Simulation summary

compound  symmetry  case  method  remark  computed band gap [eV]  observed
Rh2O3(II)-type iron sesquioxide  No. 60  (100) face, 6.9 Å slab  HSE06  doubtful  0.62  Fe2O3 (hematite, R-3c): band gap = 2.3 eV (298 K, n-type)
CuIrO4  No. 109  (110) face, 8.8 Å slab  HISS  doubtful  0.31  -
CrB-type AlHf  -  -  LDA  -  0.00  -
Ag8Y3  -  (001)-oriented slab, ~11 Å thick ({210} of the parent cubic lattice), outermost Ag replaced by Cu  HSE12s  -  0.00  -